| Formula | Symmetry | Case | Functional | Remark | Energy of substitution [eV] |
|---|---|---|---|---|---|
| Ag3PSe4 | Pmn2_1, no. 31 | silver-site aluminum (Al_Ag) (site 2 of 2), substitution level 1/12 | HSE06 | doubtful: it includes the strain energy of another functional's geometry | -0.4 |
| Rh | Fm-3m, no. 225 | substitutional molybdenum atom (Mo_Rh), substitution level 1/27 | GGA-PBEsol | - | -1.3 |
| NaPt3O4 | Pm-3n, no. 223 | platinum-site tin (Sn_Pt), substitution level 1/12 | r²SCAN+rVV10 | - | -2.0 |
| ordered Mg0.5Hg0.5O | R-3m, no. 166 | magnesium-site indium (In_Mg), substitution level 1/13 | r²SCAN | doubtful | 2.7 |
| Pd2Cu | I4/mmm, no. 139 | copper-site silver (Ag_Cu), substitution level 1/9 | LDA | doubtful: it includes the strain energy of another functional's geometry | 0.5 |
| IrAl2O6 | P42/mnm | Zn substituting for Al, 1 in 8 | OFR2 | doubtful: it includes the strain energy of another functional's geometry | 5.4 |
| TiCoNi2 | P4/mmm, no. 123 | cobalt-site iridium (Ir_Co), substitution level 1/8 | GGA-PBEsol | - | -0.5 |
| Ga2S2Se | I4_1md, no. 109 | gallium-site aluminum (Al_Ga), substitution level 1/12 | HSE06 | doubtful: it includes the strain energy of another functional's geometry | -0.9 |
| Mg2PbMnO6 | R3, no. 146 | magnesium-site antimony (Sb_Mg) (site 1 of 2), substitution level 1/8 | GGA-PBEsol | doubtful | 2.1 |
| Sc4Te4Se | C2/m, no. 12 | tellurium-site iodine (I_Te) (5-fold site), substitution level 1/12 | MACE-MPA-0 (machine-learned potential) | - | 0.6 |
| NiSi | Pmmn | Mn substituting for Si, 1 in 16 | OFR2 | doubtful: it includes the strain energy of another functional's geometry | 0.7 |
| rock salt SnSe | - | tin-site phosphorus (P_Sn), substitution level 1/16 | GGA-PBEsol | doubtful | 1.8 |
| VTe2 | P-3m1, no. 164 | vanadium-site zirconium (Zr_V), substitution level 1/9 | r²SCAN+rVV10 | - | -1.8 |
| KGeTaS5 | P-1, no. 2 | tantalum-site hafnium (Hf_Ta), substitution level 1/6 | OFR2 | doubtful: it includes the strain energy of another functional's geometry | -0.6 |
| La2Pt3Zn2 | P2_1/m, no. 11 | zinc-site gallium (Ga_Zn), substitution level 1/8 | r²SCAN | - | -0.3 |
| D022 NbPd3 | I4/mmm, no. 139 | niobium-site hafnium (Hf_Nb), substitution level 1/9 | vdW-DF2 | doubtful: it includes the strain energy of another functional's geometry | -1.6 |
| PdNi7Ge4 | Pm, no. 6 | nickel-site iron (Fe_Ni) (site 2 of 7), substitution level 1/14 | r²SCAN+rVV10 | - | 1.0 |
| A15 V3Sn | - | vanadium-site iridium (Ir_V), substitution level 1/24 | SCAN+rVV10 | doubtful: it includes the strain energy of another functional's geometry | -1.2 |
| ordered Mg0.2Hg0.4Zn0.4Te | R3m, no. 160 | mercury-site gallium (Ga_Hg) (site 1 of 2), substitution level 1/8 | PET-OMat-S (machine-learned potential) | - | -0.2 |
| Sc6Al2CO | Fm-3m, no. 225 | aluminum-site gallium (Ga_Al), substitution level 1/8 | PET-OMat-S (machine-learned potential) | - | -0.3 |
| La2PdCu3As4 | C222, no. 21 | copper-site lithium (Li_Cu) (4-fold site), substitution level 1/9 | r²SCAN+SOC | doubtful: it includes the strain energy of another functional's geometry | -1.2 |
| La5B2N4O2 | P-1 | Cl substituting for O, 1 in 4 | SevenNet-0 (machine-learned potential) | - | 2.5 |
| ordered SnS1.5Se0.25Te0.25 | Cm, no. 8 | tin-site indium (In_Sn) (next to 5 S and 1 Te), substitution level 1/8 | GGA-PBEsol | - | 0.3 |
| ordered ZnS0.2Se0.6Te0.2 | R3m, no. 160 | sulfur-site chlorine (Cl_S), substitution level 1/4 | GGA-PBEsol | doubtful | 1.2 |